Calculated properties

Compound & Case & Method & Remark & Result \\
\hline
Ru(CH2CHCHCH)(PhEt) adsorbed on Ru(0001) & PhEt: ethylbenzene & RPBE//rev-vdW-DF2 & the same calculation in rev-vdW-DF2 missed its lab check & formation energy referenced to solid Ru and gas-phase CH$_4$ and H$_2$ 13.55 eV \\
interstitial O$_2$ in an amorphous In–Ga–Zn oxide with atomic ratio In:Ga:Zn = 1:2:1 & site adjoining a void, optimized at q = 0 to O$_2$ of spin multiplicity 3, one O with a 2.37 Å bond to Zn, the other with no M–O bond, ε$_F$ at the CBM, chemical potential from O$_2$ gas & HSE06 (relaxed in HSE06) & a learned potential made the glass; not checked against measurements, and a related check on crystals missed; without dispersion; one site in one model; includes a lasting rearrangement of the glass & formation energy of the defect in the 0 charge state 1.21 eV; formation energy of the defect in the -1 charge state 0.36 eV; formation energy of the defect in the -2 charge state -0.35 eV \\
C(CHCH$_2$)CHCHCHCH ring adsorbed on Mo(110) & - & RPBE//rev-vdW-DF2 & the same calculation in rev-vdW-DF2 missed its lab check & E$_{form}$ using CH$_4$ gas and H$_2$ gas as references 7.13 eV \\
CH$_3$CO_ads on rhodium (111) & - & RPBE//rev-vdW-DF2 & the same calculation in rev-vdW-DF2 missed its lab check & formation energy taking CH$_4$(g), H$_2$O(g) and H$_2$(g) as reference states 2.34 eV \\